Simulation summary

Formula	Symmetry	System	Method	Remark	ΔE_sub [eV]
InZnScO4	R3m	Au substitutional on Zn, 1/4 substitution	DFT-PBE	doubtful: it includes the strain energy of another functional's geometry	4.52
ordered Mg0.5Zn0.5O	P4/mmm	In substitutional on Zn, 1-in-8 doping, with +3% equibiaxial strain parallel to (001)	MACE-MPA-0+D3(BJ) (machine-learned potential)	-	0.99
Hf4C3N	Pm-3m	Ti substitutional on Hf (next to 6 C), 1/16 substitution	PET-OMat-S (machine-learned potential)	-	0.45
Mo4S6SeTe	Pm	Bi substitutional on S (site 5 of 6), 1/12 substitution	PET-OMat-S+D3(BJ) (machine-learned potential)	-	1.92
Zr3Si3N8	R3	O substitutional on N (next to 3 Si), 1/16 substitution	DFT-PBE	doubtful: it includes the strain energy of another functional's geometry	-0.57
Al2VTi3C2	P3m1	Hf substitutional on Ti (site 3 of 3), 1/12 substitution	DFT-r2SCAN	-	0.37
AlGaNP	P3m1	O substitutional on N, 1/9 substitution	DFT-PBE	doubtful	-1.27
MoWS2Se2	P-6m2	Nb substitutional on W, 1/4 substitution	DFT-PBEsol	doubtful: it includes the strain energy of another functional's geometry	-0.85
ordered AlP0.5As0.5	R3m	Ge substitutional on As, in-plane biaxial strain of +1.2%, (0001) orientation (pseudocubic {111}), 1-in-7 substitution	DFT-PBE	-	2.01
antifluorite Be2B	Fm-3m	Ni substituting for Be, 1 in 32	PET-OMat-S (machine-learned potential)	-	-0.41
ordered Si0.5Ge0.5O2	Pnc2	Ga substitutional on Ge, 1/4 substitution	r2SCAN+rVV10	doubtful: it includes the strain energy of another functional's geometry	1.33
SnGe4Si	P3m1	As substitutional on Ge (site 7 of 8), 1/24 substitution	SevenNet-0+D3(BJ) (machine-learned potential)	-	0.26
KBi2	Fd-3m	Ge substituting for Bi, 1 in 16	DFT-r2SCAN	doubtful: the k-mesh, or the interpolation on it, may be too coarse	0.94
In2Sc5YN8	R3m	S substitutional on N (site 7 of 8), 1/24 substitution	r2SCAN+D3(BJ)-ATM	doubtful: it includes the strain energy of another functional's geometry	0.82
ordered AlAs0.8Sb0.2	I-4	Te substitutional on Sb, 1/4 substitution	SevenNet-0 (machine-learned potential)	-	-0.29
ordered GaTe0.25Se0.75	P3m1	Sb substitutional on Te, 1/4 substitution	MACE-MPA-0+D3(BJ) (machine-learned potential)	-	0.97
InZn2Sc3O8	Cm	Ti substitutional on Sc (site 3 of 3), 1/6 substitution	PET-MAD-S 1.6+D3(BJ) (machine-learned potential)	-	0.94
TiZrBa2O6	P4mm	Hf substitutional on Ti, 1/4 substitution	PET-OMat-S (machine-learned potential)	-	-1.29
khatyrkite (CuAl2)	-	Li substitutional on Cu, 1/8 substitution	DFT-r2SCAN	-	0.67
NbTaLi2O6	R3	Pb substitutional on Li (site 1 of 2), 1/8 substitution	DFT-PBEsol	-	4.29
Cd3SeTe2	P3m1	As substitutional on Se (site 2 of 2), 1/6 substitution	MACE-MPA-0 (machine-learned potential)	-	1.16
LiSbSe2	-	Bi substitutional on Se (6-fold site) in a sheet, 1/16 substitution	PET-MAD-S 1.6 (machine-learned potential)	-	2.23
ordered Ge0.5Si2.5N4	I-4	O substitutional on N (next to 1 Ge and 2 Si), 1/16 substitution	DFT-PBE	-	-0.32
Al3BN4	Cmc21	Si substituting for B, 1 in 8	DFT-PBEsol	doubtful: it includes the strain energy of another functional's geometry	0.78
AlGaTi	I-4m2	Sn substitutional on Al (next to 8 Al and 4 Ti), 1/8 substitution	DFT (LDA)	doubtful: it includes the strain energy of another functional's geometry	0.93
Al3PAs2	Cm	Cd substitutional on Al (site 2 of 6), 1/18 substitution	DFT-r2SCAN	-	1.95
Mo4S3Se2Te3	P3m1	Re substitutional on Mo (site 2 of 4), 1/12 substitution	MACE-MPA-0+D3(BJ) (machine-learned potential)	-	1.38
InGa2AsSb2	P3m1	Sn substituting for Ga (next to 3 As and 1 Sb), 1 in 8	DFT-PBEsol	-	0.47
tungsten trisulfide	Pm-3m	vanadium substitutional on W, 1/8 substitution	DFT-PBEsol	doubtful	-0.24
B2 TiOs	Pm-3m	Au substituting for Os, 1 in 16	PET-OMat-S (machine-learned potential)	-	1.41
ordered Sn0.25Ge0.125Si0.625	Cm	As substitutional on Si (site 8 of 10), 1/30 substitution	DFT-PBEsol	doubtful	0.19
Se	P3121	Sb substituting for Se, under -0.8% of biaxial strain in the (0001) plane, 1 in 27	DFT-r2SCAN	doubtful: it includes the strain energy of another functional's geometry	0.07